At the r2SCAN level, Li2PtSb [F-43m] shows an E_form of -0.74 eV per atom.
At the r2SCAN level, intermetallic FeCoGa [P-3m1] shows a magnetization M of 1.31 μB per atom.
At the r2SCAN level, LiTi₆C₅O₂ [R-3m] shows a theoretical density of 4.64 g/cm³, an energy above the convex hull of competing phases of 1 meV per atom, a cohesive energy per atom of 6.79 eV per atom and an electronic DOS g(EF) of 0.17 per eV per atom.
According to HSE06, CuAl2AsSe2 [I-4m2] has a magnetization M of 0.00 μB per atom.
At the G0W0 from r2SCAN, before the exciton level, (S6)(As4O6) [R-3m] shows a calculated G0W0 band gap without excitonic effects of 4.15 eV.
At the r2SCAN+rVV10 level, Ca₂PrAs₂Br [P-3m1] (temperature: 300) shows a LTC in the direction of easiest heat flow at 300 K from the phonon Boltzmann equation at the r2SCAN level of 2.75 W/m-K, a direction-averaged phonon thermal conductivity of the isotopically pure crystal at 300 K from the Boltzmann transport equation with r2SCAN of 2.26 W/m-K, a 4-phonon to total scattering rate ratio for heat-carrying modes (phonon BTE, r2SCAN, 300 K) of 16.9 %, a cutoff MFP giving half of the total lattice thermal conductivity at 300 K by the BTE with the r2SCAN meta-GGA of 13.9 nm, an aa component of the lattice thermal conductivity tensor at 300 K (BTE with r2SCAN force constants) of 2.75 W/m-K and a BTE-calculated b-direction phonon thermal conductivity κph at 300 K in r2SCAN of 2.75 W/m-K.
According to HSE06, the aluminum sulfide AlS [P6₃/mmc] has a magnetization M of 0.00 μB per atom.
At the r2SCAN level, the (001) surface plane of lithium magnesium niobium oxide Li₂MgNb₄O₈ [P2/m] shows an ionization potential (IP) of 1.47 eV.
According to r2SCAN+rVV10, the (011) surface plane of copper platinum oxide CuPt₃O₄ [Pmna] (remark: may be polar) has a surface energy γ of 1.72 J m-2.
According to r2SCAN+rVV10, intermetallic Na₂PdSn [F-43m] has a shear modulus of 18 GPa and an E of 48 GPa.
According to r2SCAN, the copper nickel fluoride CuNi₈F₂₄ [Pmmm] has a minimum plasma frequency over all directions of 1.83 eV, a largest principal plasma frequency of 2.22 eV, a plasma frequency along the a axis of 1.83 eV, a b-axis plasma frequency of 2.22 eV, a ħω_p,c of 2.16 eV and an rms electron velocity at the Fermi level of 3.05 10⁵ m/s.
At the r2SCAN level, intermetallic LaZn₁₂Al [Fm-3c] (spin-orbit: if heavy) shows a ρ(300 K) for 8 nm × 8 nm wire (r2SCAN, SOC-corrected where applicable) of 52.7 micro-ohm cm.